First-principles data

RuMnLi₂O₆ (C2) / r2SCAN+U / average atomic basin volume of lithium from Bader analysis 3.1 Å³ / average atomic basin volume of manganese from Bader analysis 6.6 Å³ / average atomic basin volume of ruthenium from Bader analysis 9.4 Å³ / average atomic basin volume of oxygen from Bader analysis 13.6 Å³
GeAsP (P1) / r2SCAN+rVV10 / arsenic 4p occupation number per atom 3.3 / normalized first moment of the occupied As 4p projected density of states about the VBM -3.66 eV / phosphorus 3p occupation number per atom 3.3 / normalized first moment of the occupied P 3p projected density of states about the VBM -4.51 eV
Mn₂Ba₃S₇ (I4/mmm) / DFT-r2SCAN / rigidity modulus 23.4 GPa / Young's modulus of elasticity 61.5 GPa / Poisson's ratio ν 0.31 / crystal density 4.36 g/cm^3 / B 55.3 GPa / universal anisotropy index A^U 0.24
Mo₆NaBr₁₃ (P1̄) / r2SCAN+U+rVV10 / electron DOS effective mass 6.4 m_e / NC (300 K) 4.1e+20 cm⁻³ / gap to the next-higher conduction band in the same spin channel 0.00 eV / separation between the spin-up and spin-down conduction band minima 0.05 eV / effective hole mass 9.4 m_e / density-of-states mass md* for holes 9.3 m_e
Zn₆RhLa₂ (P3̄m1) / DFT-r2SCAN / color coordinate L* 81 / CIE a* -1 / CIELAB b* (+ yellow, − blue) 3 / C*ab 3
Ba5Re3O15F (P63cm) / DFT-r2SCAN / barium 5p occupation number per atom 5.9 / normalized first moment of the occupied Ba 5p projected density of states about the VBM -10.33 eV / rhenium 5d occupation number per atom 3.8 / normalized first moment of the occupied Re 5d projected density of states about the VBM -4.91 eV / oxygen 2p occupation number per atom 4.9 / normalized first moment of the occupied O 2p projected density of states about the VBM -2.39 eV
BiSnSb₂ (P4/mmm) / r2SCAN+rVV10 / mean atoms-in-molecules (AIM) charge on Sn 0.36 e / mean atoms-in-molecules (AIM) charge on Bi 0.26 e / mean atoms-in-molecules (AIM) charge on Sb -0.31 e
Pd₂NpNaP₂ (P3̄m1) / DFT-r2SCAN / orbital-resolved DOS at EF for Np 6d (eV⁻¹ per Np atom) 0.21 / orbital-resolved DOS at EF for Np 5f (eV⁻¹ per Np atom) 0.71 / orbital-resolved DOS at EF for Pd 4d (eV⁻¹ per Pd atom) 0.25 / orbital-resolved DOS at EF for P 3p (eV⁻¹ per P atom) 0.37
AlZnHf (P6₃/mmc) / DFT-r2SCAN / Fermi-level density of states g(EF) in the presence of SOC 0.32 per eV per atom / atomization energy per atom with SOC 4.11 eV per atom
Ac₂Te₂S (Cmc2₁) / r2SCAN+rVV10 / principal EFG component Vzz at the S site -1.58 ×10²¹ V/m² / S-site field-gradient asymmetry parameter 0.29 / S quadrupolar coupling magnitude 2.65 MHz / highest S NQR frequency 1.34 MHz
AuNb₃Ta₃ (P1̄) / DFT-r2SCAN / tantalum 5d occupation number per atom 4.0 / occupied Ta 5d band centre relative to EF -1.89 eV / niobium 4d occupation number per atom 4.3 / occupied Nb 4d band centre relative to EF -1.81 eV / gold 5d occupation number per atom 9.4 / occupied Au 5d band centre relative to EF -5.60 eV
Zn₂O₁₀Se₂ (P2₁/c) / r2SCAN shifted to the HSE06 gap / optical absorption edge at 1 μm⁻¹ (direct transitions only) 5.10 eV / theoretical E_onset − Eg 0.19 eV / optical absorption edge at 10 μm⁻¹ (direct transitions only) 6.08 eV / 589 nm absorption coefficient due to k-conserving transitions 0.00 per μm / ideal solar cell efficiency for a 0.5 μm thick absorber with direct absorption only 0.0 %
Pt₃TiSc₂ (Immm) / DFT-r2SCAN / Drude plasma energy ħΩ_p 3.66 eV / rms electron group velocity at EF 4.45 ×10⁵ m/s / ρλ 18.2 ×10⁻¹⁶ Ω m² / minimum unscreened plasma frequency 1.80 eV / largest intraband plasma frequency 5.01 eV / resistivity × MFP along the best axis 11.1 ×10⁻¹⁶ Ω m²
Zr₇S₁₂ (P1̄) / DFT-r2SCAN / zirconium 4d occupation number per atom 2.8 / sulfur 3p occupation number per atom 4.6 / occupied S 3p band centre relative to EF -3.98 eV
Cs2NaLuBi2 (Ibam) / r2SCAN+rVV10 / principal EFG component Vzz at the Bi site 20.5 ×10²¹ V/m² / Bi-site field-gradient asymmetry parameter 0.11 / Bi quadrupolar coupling magnitude 210 MHz / highest Bi NQR frequency 34.9 MHz
ZnBeF₄ (zinc tetrafluoroberyllate) (I4̄) / DFT-r2SCAN / principal EFG component Vzz at the Zn site 1.24 ×10²¹ V/m² / Zn-site field-gradient asymmetry parameter 0.00 / Zn quadrupolar coupling magnitude 3.65 MHz / highest Zn NQR frequency 1.10 MHz / principal EFG component Vzz at the Be site 0.008 ×10²¹ V/m² / Be-site field-gradient asymmetry parameter 0.00